Calculated properties

Ta2Nb2V2AsP5 [Cm] by vdW-DF3-opt2 (remark: doubtful: it includes the strain energy of another functional's geometry) → enthalpy of mixing ΔH_mix from the Cm end members Ta2Nb4AsP5 and Ta2V4AsP5 13.22 meV/atom